At the r²SCAN+rVV10 level, Pb3ZrO5 (space group Pca21) shows a heat of formation of -2.08 eV per atom.
According to r2SCAN meta-GGA, tetragonal LaVMn2 (space group P4/nmm) has a magnetic moment of 0.00 μB per atom.
According to HSEsol, tetragonal Cs4Sb2IBrCl10 (space group P4/mmm) has a magnetic moment of 0.00 μB per atom.
According to r2SCAN meta-GGA, ZrRu2O6 (space group Pbcn) has a magnetic moment of 0.00 μB per atom.
At the r²SCAN+rVV10 level, Cu3Sn2O5 (space group P1) shows a heat of formation of -1.10 eV per atom.
At the r2SCAN meta-GGA level, monoclinic Ba2NiPdO4 (space group P21/m) shows a heat of formation of -1.94 eV per atom.
At the r2SCAN meta-GGA level, Ba2O(O2) (space group I41/amd) shows a theoretical direct band gap of 2.65 eV.
According to r²SCAN+U+rVV10, BiMnF6 (space group P-1) has a decomposition energy (negative if stable) of 32 meV atom⁻¹.